First-principles data

carbon-doped oxide (SiCOH) with one CH3 for every three Si (amorphous Si$_{30}$C$_{10}$O$_{55}$H$_{30}$ model), reaction Si-O + HCl → Si-Cl + H-O of one molecule with one Si-O bond, scissile bond of 1.65 Å chosen to give a low-energy transition structure, attacked Si center bearing 3 O and 1 C, departing O 2-fold coordinated by Si with a bond angle of 122° by rev-vdW-DF2 on r2SCAN+rVV10 geometries (remark: barely checked against measurements; the glass is a bond-switching model; probably about 0.2 eV too low, to judge by coupled cluster on molecules) => transition-state energy relative to the gas-phase molecule and pristine glass 0.73 eV, barrier to reaction from the molecule's energetically most favourable state beside the bond 1.16 eV
bare (100) face of TiN, reaction RuCp2 → C10H9Ru* + H* (by C-H scission, with the H going to the surface's N; RuCp2 = bis(cyclopentadienyl)ruthenium) at a full inhibitor layer of aniline (bound by aniline → C6H6N* + ½ H2; 4.5 per nm²), lateral cell area 1.78 nm², under 10 Pa of gas by transition-state theory on r2SCAN+rVV10 (remark: not checked against measurements; from a constrained structure, not a true saddle; its electronic state is in doubt; the final products' energy is unknown; with estimated vibrations) => log10 of the site-normalized net reaction rate in s⁻¹ at 150 °C, with competing channels neglected -49.4, log10 of the site-normalized net reaction rate in s⁻¹ at 250 °C, with competing channels neglected -39.9, log10 of the site-normalized net reaction rate in s⁻¹ at 350 °C, with competing channels neglected -33.4
boron–cesium neutral-atom pair in isolation, pair potential normalized to the Coulomb repulsion of the bare nuclei, lowest electronic state obtained by scalar-relativistic r2SCAN (remark: not checked against measurements; the basis may hold a barely bound electron too tightly) => Coulomb screening function at an internuclear distance of 0.15 Å 0.342, Coulomb screening function at an internuclear distance of 0.45 Å 0.0931
AlN (wurtzite), Er content 25% of cation sites, fully relaxed, single Al$_{36}$Er$_{12}$N$_{48}$ SQS, single domain by DFT (LDA) (remark: the same calculation in r2SCAN+rVV10 missed its lab check) => piezo coefficient d33 14.5 pm/V, piezo coefficient d31 -6.1 pm/V, piezo coefficient d15 -4.5 pm/V, d33,f piezo coefficient of a clamped thin film (c-axis direction) 8.38 pm/V
3C polytype of SiC (F-43m) in which antimony substitutes for 1.56% of the carbon atoms (7.6×10²⁰ dopants per cm³), periodic dopants in charge state q = 0, undoped lattice parameters from r2SCAN, w/o SOC by LAK on r2SCAN geometries (remark: not checked against measurements) => cell volume times rms matrix element of the dopant potential between conduction states separated by 1.44 Å⁻¹ and lying 0.00 eV from the band edge 170 eV Å³
the reaction Ru(chd)(CO)2* → Ru(CO)2* + chd* on Ru(10-11), chd: 1,3-cyclohexadiene by harmonic transition-state theory on optB88-vdW//rev-vdW-DF2 (remark: the same calculation in rev-vdW-DF2 missed its lab check on barriers; only an estimate, as no saddle converged) => log10(k$_{f}$/s⁻¹) at 200 °C 7.2, log10(k$_{f}$/s⁻¹) at 300 °C 8.4, log10(k$_{f}$/s⁻¹) at 400 °C 9.2, log10 of the reverse rate constant in s⁻¹ at 300 °C, per site at unit coverages 4.8
Ti(OiPr)4 adsorbed on bare Ge(100), with buckled dimers (p(2×2)), molecular adsorption, coverage 0.39 nm⁻² by HSE06-D3//r2SCAN+rVV10 (remark: the same calculation in r2SCAN+rVV10 missed its lab check) => energy of adsorption, negative when adsorption is favorable -2.02 eV
gas-phase ion-pair formation e⁻ + iPr → C3H6⁺ + H⁻ + e⁻, parent molecule: isopropyl radical by CCSD(T)//ωB97X-D3(BJ) (remark: not checked against measurements) => thermochemical onset at 0 K 10.47 eV
amorphous In-Ga-Zn oxide (In:Ga:Zn = 4:2:3), O atom (bonded to 1 In, 1 Ga and 2 Zn; 2.87 Å from the defect) at an O vacancy holding one H (charge -1; as H on metal; the missing O was bonded to 3 In; nearest metals In at 1.7 Å, In at 2.1 Å, In at 2.3 Å, Ga at 3.0 Å and Zn at 3.1 Å) by HSE06 on r2SCAN geometries (remark: such values missed their lab check; a learned potential made the glass; it may ionize in a larger cell; metals trap two of the electrons, and in HSE06 such forms are almost never as stable as charge +1) => ¹⁷O C_Q 2.03 MHz
the gas-phase dissociative ionization e⁻ + CF3CF=CHF → CF3CFCF⁺ (rearranged) + H + 2 e⁻, parent molecule: (Z)-1,2,3,3,3-pentafluoropropene by B2GP-PLYP-D3(BJ)//ωB97X-D3(BJ) (remark: this method's mean absolute error is over its lab check's limit) => thermochemical onset at 0 K 12.29 eV
BBB adsorbed on Ir(211) by RPBE//rev-vdW-DF2 (remark: the same calculation in rev-vdW-DF2 missed its lab check) => ΔE$_{f}$ [BH$_{3}$(g)/H$_{2}$(g) reference] -3.74 eV
amorphous SiO$_{2}$ with 4.1 Si-CH$_{3}$ groups/nm², inhibitor layer of aniline (bound by aniline → C6H6N* + H*, opening a bond of the surface), A = 1.45 nm², θ = 0.7 molecules nm⁻² by r2SCAN+rVV10 (remark: one patch of a glass that a learned potential made; sensitive to the site; the slab may have a lower form; this layer may not form) => van der Waals surface coverage 0.25, maximum opening diameter 9.8 Å, mean thickness of the molecular layer, from the surface to each molecule's top atom 4.6 Å
amorphous In2O3, O atom (bonded to 4 In; 3.63 Å from the defect) at an O vacancy (charge +2; the missing O was bonded to 4 In; nearest metals In at 2.1 Å, In at 2.2 Å, In at 2.3 Å, In at 2.7 Å and In at 3.5 Å) by HSE06 on r2SCAN geometries (remark: such values missed their lab check; a learned potential made the glass; the structure isn't a minimum in HSE06; includes a lasting rearrangement of the glass) => ¹⁷O C_Q 3.12 MHz
hydroxylated monoclinic HfO2(-111), with 2.3 terminal OH and 2.3 bridging OH per nm², surface Hf atom (bonded to 7 O, and to F of the adsorbate; 1.9 Å below the adsorbate-free surface's top heavy atom) beside reacted ClF3 (split into ClF2 (on Hf) and F (on Hf)), coverage 0.76 per nm² by r2SCAN+rVV10 (remark: other products may be lower) => minimum Hf–O bond length 2.00 Å, max. Hf-O bond distance 2.61 Å, surface–adsorbate Hf–F bond length 2.27 Å
BaZrO$_{3}$ perovskite, (110) film at +2% biaxial strain, space group Ibam by r2SCAN+rVV10 (remark: not checked against measurements) => strain-induced energy change ΔE from the zero-stress state 56.8 meV per formula unit, mean in-plane stress (positive for tension) 6.1 GPa
cubic CdS [F$\bar{4}$3m, #216], S-site Cl by HSE06 + a hydrogenic model with r2SCAN's band mass (remark: this method missed its lab check) => charge-state transition level (+1/0) referenced to the VBM 2.08 eV, charge-state transition level (+1/0) under the CBM 0.03 eV; vs observed: CdS (P63mc): defect level below the conduction band 0.03 eV (for Cl, donor, S site)
gas-phase dissociative electron attachment e⁻ + InMe(NMe2)2 → InMe(NMe2)⁻ + NMe2 by r2SCAN-D4//ωB97X-D3(BJ) (remark: not checked against measurements) => thermochemical onset at 0 K 0.61 eV
the gas-phase dissociative ionization e⁻ + pyrrole → C4H4N (SMILES C1=C[N]C=C1) + H⁺ + 2 e⁻ by B2GP-PLYP-D3(BJ)//ωB97X-D3(BJ) (remark: this method's mean absolute error is over its lab check's limit) => thermochemical onset at 0 K 17.61 eV
Ge(001)-(2×1)-Cl surface, reaction C (second layer) + Ge (top layer) → C (top layer) + Ge (second layer) (direct exchange between the top two layers; the two bonded atoms swap places directly, with no adatom or vacancy to help), surface cell area 2.56 nm² by rev-vdW-DF2//r2SCAN+rVV10 (remark: not checked against measurements) => E$_{a}$ 2.35 eV, ΔE‡_rev 1.78 eV
substitutional Al at the Si site 2.1 Å below the Ru/Si-terminated CsCl-type RuSi(110) surface by RPBE on rescaled rev-vdW-DF2 geometries (remark: the same calculation in rev-vdW-DF2 missed its lab check on pure metals) => formation energy of substitutional Al on the Si site (referenced to the elemental solids) -0.33 eV, segregation energy relative to the equivalent site 4.2 Å below the surface (negative if this site is favored) 0.11 eV
Si, H in an interstitial position by DFT (r2SCAN) => distance between H and its nearest neighbor Si in the +1 charge state 1.56 Å
an isolated pair of neutral Mg and Fe atoms, lowest electronic state found, head-on collision, by centre-of-mass energy by scalar-relativistic ωB97M-V (remark: not checked against measurements) => minimum internuclear distance at a collision energy of 1 eV 2.100 Å, minimum internuclear distance at a collision energy of 3 eV 1.784 Å, minimum internuclear distance at a collision energy of 10 eV 1.434 Å, minimum internuclear distance at a collision energy of 30 eV 1.145 Å, minimum internuclear distance at a collision energy of 100 eV 0.879 Å, minimum internuclear distance at a collision energy of 300 eV 0.638 Å
Ce-substituted Pca2₁ Hf$_{0.5}$Zr$_{0.5}$O$_{2}$, 18.8% of cation sites, unstressed, a single quasi-random Hf$_{13}$Zr$_{13}$Ce$_{6}$O$_{64}$ supercell, uniform P reversal in which polar and spacer layers trade places by DFT (LDA) (remark: the same calculation in r2SCAN+rVV10 missed its lab check; real films switch at far lower fields) => E$_{c}$,int from the path's maximum slope, forward direction 5.4 MV/cm, intrinsic coercive field from max. dE/dP along the path, backward switching 5.2 MV/cm
a-InGaZnO$_{4}$ obtained at a quenching rate of 3 K ps⁻¹, O atom (bonded to 3 Ga and 1 Zn; 3.00 Å from the defect) at an O vacancy holding two H (charge 0; as two H on metals; the missing O was bonded to 2 In and 1 Ga; nearest metals Ga at 1.9 Å, In at 2.0 Å, In at 2.5 Å, Zn at 3.1 Å and Ga at 3.4 Å) by DFT (r2SCAN) (remark: not checked against measurements; a learned potential made the glass; with the core hole its sign may differ) => O 1s binding energy shift without final-state effects, relative to the O average in the defect-free film 0.55 eV, initial-state O 1s core-level binding energy shift relative to the same atom in the defect-free structure -0.01 eV